Calculated properties

| crystal | case | theory | remark | Ga 2p chemical shift in binding energy, referenced to the average of all Ga sites in the defect-free film [eV] |
|---|---|---|---|---|
| non-crystalline InGaZnO$_{4}$ formed by cooling at 270 kelvin per picosecond | Ga atom (neighbours O at 1.85, 1.87 and 1.93 Å; H at 1.57 Å; nearest metal Zn at 3.00 Å; 1.57 Å from the defect) at an O vacancy holding one H (charge -1; as H on metal; the missing O was bonded to 2 In, 1 Ga and 1 Zn; nearest metals In at 1.9 Å, Ga at 1.9 Å, Zn at 2.0 Å, In at 2.7 Å and Ga at 3.6 Å) | LAK ΔSCF on r2SCAN geometries | not checked against measurements; a learned potential made the glass; it may ionize in a larger cell; metals trap two of the electrons, and in HSE06 such forms are almost never as stable as charge +1; without the cell's charged background, about 0.2 eV higher per unit of positive charge | 0.06 |